Simulation summary

Compound  Symmetry  System  Functional  Remark  Result
MgMoTeO6  P21212  Te on Mg's site, in the growth that favours it most  r2SCAN+rVV10 with HSE06 band edges  further charges may be stable  formation energy (E_F = E_g/2) 0.89 eV
wurtzite zinc oxide  No. 186  nearest-neighbor Al(Zn)–Vac(Zn) pair  PBE0  -  binding energy of the complex (positive = bound) for Al(Zn)⁺ + Vac(Zn)⁰ -> (Al(Zn)-Vac(Zn))⁺ 0.46 eV; binding energy of the complex (positive = bound) for Al(Zn)⁺ + Vac(Zn)⁻ -> (Al(Zn)-Vac(Zn))⁰ 0.81 eV; binding energy of the complex (positive = bound) for Al(Zn)⁺ + Vac(Zn)²⁻ -> (Al(Zn)-Vac(Zn))⁻ 1.14 eV
Ca6SnO8  Fm-3m  O vacancy, site 24e at 0.22 0 0, in the growth that favours it most  r2SCAN with HSE06 band edges  further charges may be stable  E_form at the VBM (q = +2) -3.16 eV; E_form at the VBM (q = +1) -0.70 eV; E_form at the VBM (q = 0) 2.22 eV
hexagonal LaPd6Ga4  No. 187  (10-10) surface, terminated by half a plane of La, with 2 Pd beneath  DFT-r2SCAN  -  E_vac − E_F 3.31 eV
cubic Sc2O3  Ia-3  interstitial C  r2SCAN with HSE06 band edges  further charges may be stable  unpaired electron count at charge +4 0.00; unpaired electron count at charge +2 0.00; unpaired electron count at charge +1 1; unpaired electron count at charge 0 0.00
triclinic Pb6B10O21  No. 2  point defect H(i), in the growth regime where the defect forms most readily  r2SCAN with HSE06 band edges  -  E_form at the VBM (q = +1) -1.23 eV; E_form at the VBM (q = -1) 4.48 eV
Ca3Si8P14  P21/c  Si vacancy, site 4e at 0.08 0.19 0.46  DFT-HSE06  further charges may be stable  (+/0) thermodynamic transition level above the valence band edge 0.05 eV; (+/0) thermodynamic transition level below the conduction band edge 1.47 eV
marcasite-type FeSe2  Pnnm  interstitial H  r2SCAN with HSE06 band edges  -  300 K emission peak width (FWHM) for capture of a VBM hole by the -1 charge state 0.19 eV